First-principles data

With DFT-PBEsol, we obtain for Mg2Hg2S2SeTe in #8 a shear modulus (Hill average) of 13.99 GPa, a Young's modulus (Hill average) of 38.26 GPa, a highest zone-centre vibration of the computed cell of 336.1 cm⁻¹, an energy of mixing from Hg4S2SeTe and Mg4S2SeTe in the Cm structure of 17.20 meV/atom, a Poisson's ratio (Hill average) of 0.367 and a longitudinal speed of sound in a polycrystal of 3.471 km/s.
With DFT-r2SCAN, we obtain for LiSnF3 in #160 a mean lattice thermal conductivity at 300 K of 2.359 W/(m K), a lattice thermal conductivity across the c axis at 300 K of 2.387 W/(m K), a lattice thermal conductivity along the c axis at 300 K of 2.302 W/(m K) and a mean lattice thermal conductivity at 300 K with a single isotope of each element of 2.372 W/(m K).
Calculations on TiCuAl2 in #123 with PET-OMat-S (machine-learned potential) (remark: without LO-TO splitting) yield a highest zone-center phonon frequency of 365 cm-1.
With DFT-r2SCAN, we obtain for Y3Pt2Zn in #123 a formation energy of -1.01 eV/atom.
With DFT-PBEsol, we obtain for RbSrRhF6 in P312 an elastic constant C33 of 56.69 GPa, an elastic constant C44 of 26.95 GPa, a Poisson's ratio (Hill average) of 0.347, a longitudinal speed of sound in a polycrystal of 4.280 km/s, a transverse speed of sound in a polycrystal of 2.070 km/s and an elastic Debye temperature of 269.2 K.
With r2SCAN+D3(BJ), we obtain for SnPtS2Te2 in #156 (ε_biax = -1% in the (0001) plane) (remark: without LO-TO splitting) a highest zone-center phonon frequency of 315 cm-1.
With HSE06+D3, we obtain for Hf2SnS6 in #164 (0.5 GPa) (remark: without LO-TO splitting) a highest zone-center phonon frequency of 374 cm-1.
Calculations on GaGeO3 in #162 (-1.2% uniaxial deformation along [11-20]) with DFT-HSE06 yield a theoretical band gap of 4.01 eV.
With DFT-PBEsol, we obtain for Zr2TiAg in #123 (same cell size and shape as Zr2TiCu) (remark: without LO-TO splitting) a highest zone-center phonon frequency of 286 cm-1.
Calculations on Mg3ZnO4 in #65 (ε_biax = +3.6% in the (001) plane) with DFT-HSE06 yield a theoretical band gap of 4.64 eV.
With GFN1-xTB (tight binding), we obtain for Si3C in #164 (+2% uniaxial deformation along [11-20]) a lowest optical phonon at the zone centre (negative if imaginary) of 56.36 cm⁻¹.
Calculations on Be2Br3Cl in P1 with HSE06+BSE yield a refractive index at 589 nm with excitons of 1.859.
With MACE-MPA-0 (machine-learned potential), we obtain for Cu2Zn4GeSi in #187 a shear modulus (Hill average) of 12.24 GPa, a Young's modulus (Hill average) of 35.14 GPa, an elastic constant C11 of 119.9 GPa, an elastic constant C12 of 104.6 GPa, an elastic constant C13 of 59.34 GPa and an elastic constant C33 of 136.7 GPa.
Calculations on MAX-phase niobium gallium carbide with DFT-r2SCAN yield a lattice constant a of 3.138 Å, a lattice constant c of 13.55 Å, a density of 7.690 g/cm³, a mean distance to the nearest neighbour of 2.345 Å, a shortest distance from C to its first shell of neighbours of 2.186 Å and a longest distance from C to its first shell of neighbours of 2.186 Å. In experiments on Nb2GaC (P63/mmc), a = 3.131 Å (Cr2AlC type) and the density is 7.73 g/cm³ (theoretical density from lattice parameters).
With SevenNet-0 (machine-learned potential), we obtain for PbTi2SnO6 in Amm2 (+3.6% biaxial strain in the (001) plane) a volume of 14.0 Å³/atom.
With DFT-PBEsol, we obtain for V3Ni in #223 a density of states within about 0.4 eV of the Fermi level of 1.323 states/eV per atom.
Calculations on Cu2Sb-type manganese aluminum germanide (ε_biax = +2% in the (110) plane) with HSE12 yield a net magnetic moment of 1.32 μB/atom. Experimentally, unstrained MnAlGe (Cu2Sb type, P4/nmm) has a saturation moment per atom of 0.567 μB (spontaneous moment).
Calculations on MgGa2SeSTe2 in #1 with PBEsol+D3(BJ) yield a volume of 26.1 Å³/atom.
With r2SCANh+SOC, we obtain for MgGa2HfO6 in #146 (uniaxial strain ∥ [11-20]: +2.4%, transverse dimensions constant) a theoretical smallest direct gap of 5.051 eV.
With DD-r2SCANH, we obtain for MgIn2GeN4 in I-4 (on the lattice of MgGa2GeN4) a theoretical smallest direct gap of 3.237 eV.
Calculations on NbTaW2Si2 in #42 with revTPSS yield a density of states within about 0.2 eV of the Fermi level of 0.756 states/eV per atom.
Calculations on Cs2AuBr in #166 (same cell size and shape as Cs2AuCl) with DFT-HSE06 yield a mean distance to the nearest neighbour of 3.612 Å and a mean distance from the Br site to its 6 nearest neighbours of 3.603 Å.
With MS0, we obtain for CaLa2InS in #123 a formation energy of -1.00 eV/atom.
With MACE-MPA-0 (machine-learned potential), we obtain for CrCl3 (chromic chloride) in #167 a lowest optical phonon at the zone centre (negative if imaginary) of 118.7 cm⁻¹.